Calculated properties

crystal, functional, remark, substitution energy of Nb for Ru relative to bulk Nb and bulk Ru [eV]
"Nb_Ru in RuAl(100) (Al-terminated, site depth 4.3 Å)", BEEF-vdW on rescaled rev-vdW-DF2 geometries, the same calculation in rev-vdW-DF2 missed its lab check on pure metals, 0.53